First-principles data

r²SCAN+rVV10//rev-vdW-DF2 run on an adlayer of OH on Si-terminated NbSi2(10-12), 1.53 nm² cell (remark: not checked against measurements; the surface itself rearranges) finished: average formation energy per adsorbate with respect to H2O and H2 gases, 7.8 adsorbates/nm² = -1.18 eV, average formation energy per adsorbate with respect to H2O and H2 gases, 9.8 adsorbates/nm² = -1.19 eV, average formation energy per adsorbate with respect to H2O and H2 gases, 11.7 adsorbates/nm² = -1.15 eV, average formation energy per adsorbate with respect to H2O and H2 gases, 13.7 adsorbates/nm² = -1.14 eV